r2SCAN+rVV10 + harmonic transition-state theory on rescaled r2SCAN geometries and vibrations gives Ar interstitial migration in TiAlN<sub>2</sub> [I4<sub>1</sub>/amd, No. 141] (at rest Ar takes a site of N and pushes that atom out, in the slowest direction, along [001]) (remark: not checked against measurements; the small cell strains the interstitial, raising its energy; the small cell strains the saddle, raising its energy; most of the impurity would be trapped at vacancies, so a measured diffusivity would be lower) a log10 of the diffusivity in m²/s (100 °C) of -40.7, a log10 of the diffusivity in m²/s (400 °C) of -25.4, a log10 of the diffusivity in m²/s (800 °C) of -18.4, an activation energy of diffusion (Arrhenius slope at 400 °C) of 2.53 eV and a log10 of the diffusion prefactor D0 in m²/s (400 °C) of -6.5.
r2SCAN + Landauer transport predicts that Ag guest atoms at the symmetric (11-22)[1-100] tilt boundary of hcp Ru (substituting for Ru, 4.23 solute atoms per nm²) (remark: this method missed its lab check on pure metals' clean boundaries; may not be converged) has a specific resistance added to the clean boundary's of 0.217 fΩ m², a specific resistance of 0.609 fΩ m², a mean electron reflection probability of 50.6 % and a Landauer conductance per area of 0.8304 ×10¹⁵ S/m².
B3LYP-D4/C-PCM gives the second transition state in the aqueous cleavage of the Si-N bond of Si(OH)3-NHSiH3 (a cluster model of silicon nitride) by water (6 further explicit waters, in pure water, associative path; at this point: Si-N breaks) a Si-N distance (bond to the leaving group) of 2.431 Å and a magnitude of the imaginary frequency of 187 cm-1.
PBEsol on HSE06 geometries gives the V<sub>Zr</sub> defect in ZrSiO<sub>4</sub> [I4<sub>1</sub>/amd, No. 141] (charge -1, spin 1/2, about C1 symmetry, nucleus: Si with 4 O at 1.63 Å, 3.47 Å from the atom with the most spin) (remark: this charge is never the stable one; the state is in doubt; the isotropic part lacks core polarization) an isotropic ²⁹Si hyperfine coupling a of 1.58 MHz and an axial ²⁹Si hyperfine coupling b (A∥ = a + 2b) of -0.27 MHz.